Simulation summary

| Formula | Symmetry | System | Functional | Remark | Result |
|---|---|---|---|---|---|
| Zn6CdO7 | C2, monoclinic | neutral point defect H_i, 28-atom cell | HSE | - | calculated widest gap near the Fermi level 1.784 eV; calculated gap between filled and empty levels 0.000 eV |
| Ga2AlBN4 | P-42m | neutral N vacancy, 32-atom cell | r²SCAN | - | net spin moment of the cell 1 μB; largest spin moment on one atom 0.170 μB |
| SnInAgZr | Pmmm, orthorhombic | - | r2SCAN+rVV10 | - | volume 20.7 Å³ per atom |
| RuIr3Co3 | P63/m | neutral Co vacancy, 28-atom cell, from the pure elements | PET-OMat-S (machine-learned potential) | - | defect formation energy 1.73 eV |
| AuNiSr3 | C2/m, monoclinic | - | r²SCAN | - | shortest distance between two atoms 2.236 Å |
| La2MgGe2 | P4/mbm, tetragonal | neutral point defect V_Ge, 30-atom cell | HSE | - | density of states within about 0.4 eV of the Fermi level 0.339 states/eV per atom |
| (100)-oriented CuTi5 surface | Cmmm, orthorhombic | 8.0 Å film | HSE12 | doubtful: it includes the strain energy of another functional's geometry | surface energy 1.87 J/m² |
| Li2CaMgBr6 | R3 | - | r²SCAN | - | energy of formation -1.99 eV per atom |
| zircon (ZrSiO4) | - | point defect Se_O, 1 in 32 | HSE | - | lattice constant a 6.694 Å; lattice constant c 6.025 Å; mean distance from the doped site to its nearest neighbour 2.098 Å; change in volume per atom 3.321 % |
| TiHfN2Se | C2/m, monoclinic | - | GGA-PBEsol | - | density of states within about 0.4 eV of the Fermi level 0.110 states/eV per atom; energy of mixing from Ti2N2Se and Hf2N2Se in the P-3m1 structure 22.42 meV/atom |
| CrSbS3 (chromium antimony trisulfide) | Pnma, orthorhombic | (001) face, 12.5 Å film | LDA | doubtful: it includes the strain energy of another functional's geometry | surface energy 0.30 J/m² |
| (11-20)-oriented MoTaN surface | R3m, rhombohedral | 4.4 Å film | r²SCAN | - | work function 3.67 eV |